| compound | space group | system | functional | remark | result |
|---|---|---|---|---|---|
| SrAlVO5 | C2/c | neutral strontium-site vacancy, supercell of 32 atoms | r2SCAN+rVV10 | - | total spin moment per cell 2 μB; maximum local spin moment 0.744 μB |
| RhAl5 | I4/mcm | silver on the rhodium site, 25% Ag doping | HSE | - | mean density of states in a window of roughly ±0.4 eV centred on E_F 0.234 states/eV per atom |
| BaZnO2 | Pna2_1 | - | r²SCAN | - | calculated electronic band gap 2.7 eV |
| RuRh3 | P6_3/mmc | - | LDA | - | mean density of states in a window of roughly ±0.2 eV centred on E_F 1.405 states/eV per atom |
| Hf4CuZn | P4/mmm | - | MACE-MPA-0 (machine-learned potential) | - | cell volume per atom 19 Å³ per atom |
| Ti5Mn4Fe | P4/mmm | (101) facet, d_slab = 11.5 Å | r²SCAN | doubtful | mean density of states in a window of roughly ±0.2 eV centred on E_F 0.783 states/eV per atom; spin polarisation near the Fermi level -53.16 %; maximum local spin moment 4.056 μB |
| Sc4Ga3Ge | Pmm2 | - | rev-vdW-DF2 | - | mean density of states in a window of roughly ±0.4 eV centred on E_F 0.736 states/eV per atom |
| Sr6MgAg | - | (100) film, about 9 Å thick ({110} on the underlying tetragonal axes) | HSE | - | mean density of states in a window of roughly ±0.2 eV centred on E_F 0.945 states/eV per atom |
| Ti3NbRu4 | P4/mmm | - | r2SCAN+SOC | - | mean density of states in a window of roughly ±0.4 eV centred on E_F 0.541 states/eV per atom |
| BaNb4O6 | P4/mmm | hydrogen on the oxygen site (6-fold site), site fraction 1/24 | r2SCAN+D3(BJ) | - | mean density of states in a window of roughly ±0.4 eV centred on E_F 0.221 states/eV per atom |
| Mg3MnN3 | Cmcm | phosphorus on the nitrogen site (6-fold site), site fraction 1/12 | MACE-MPA-0 (machine-learned potential) | doubtful: it relaxed to a cell whose proportions differ from the given one's by over 8% | substitutional energy 1.6 eV |
| LaIr2SnSb | P4/nmm | (100) facet, d_slab = 8.8 Å | GGA-PBEsol | - | mean density of states in a window of roughly ±0.2 eV centred on E_F 0.645 states/eV per atom |
| Co2TlSe2 | I4/mmm | (101) facet, d_slab = 3.6 Å | BEEF-vdW | doubtful: it includes the strain energy of another functional's geometry | surface formation energy 0.5 J m⁻² |
| LiO2Cl | P4_2/ncm | 2D sheet, thickness 1 layer | HSE12s | - | calculated smallest valence-to-conduction band gap at the same k-point 5.733 eV |
| Pd2Au4In3 | - | (001) slab, thickness t ≈ 8 Å (ordered-cell indices), Sn substitution at the outermost In sites | GGA-PBEsol | - | calculated electronic band gap 0.0 eV |
| Co2CuAl4 | I4/mmm | (101) facet, d_slab = 11.0 Å | r2SCAN+rVV10 | - | vacuum work function 4.3 eV |
| Ge2SSe | P2_1/c | 2D sheet, 2-layer slab | r2SCAN+rVV10 | - | energy of cleavage 0.5 J m⁻² |
| InAlO3 | R3 | tin on the aluminum site (site 2 of 2), site fraction 1/8 | LDA | doubtful: it includes the strain energy of another functional's geometry | substitutional energy 5.3 eV |
| CsUAuTe3 | Cmcm | (110) facet, d_slab = 12.5 Å | r²SCAN | - | EA 4.2 eV |
| Ca2PtPd3Si4 | P-4m2 | neutral Pt-on-Pd antisite (5-fold site), 40-atom cell | r²SCAN | - | average outward movement of the atoms coordinating the defect site -0.004 angstrom; maximum atomic displacement in the host lattice 0.038 angstrom |
| MoGaO3 | C2/c | - | PET-OMat-S (machine-learned potential) | not the ground state | modulus of rigidity (Hill average) 44.23 GPa; VRH-averaged elastic modulus E 119.7 GPa; Voigt-Reuss-Hill Poisson ratio ν_VRH 0.353; longitudinal sound velocity v_l (polycrystalline) 6.122 km s⁻¹; S-wave velocity of the polycrystalline material 2.915 km s⁻¹; θ_D from elastic constants 408.6 K |
| Hf4AuSiC2 | Amm2 | - | GGA-PBEsol | - | cell volume per atom 16 Å³ per atom |
| RbAgBr3 | I4/m | - | TM | - | mean density of states in a window of roughly ±0.4 eV centred on E_F 0.246 states/eV per atom |
| EuCdSn | P63mc | Mg substituting for Sn, 1 in 12 | GGA-PBEsol | - | spin polarisation near the Fermi level 91.59 %; total spin moment per cell 83.63 μB; maximum local spin moment 6.855 μB |